Computed values

## orthorhombic Cl4 Co1 Li2 (space group Imma, No. 74)
r2SCAN+rVV10 results
volume: 19 Å³ per atom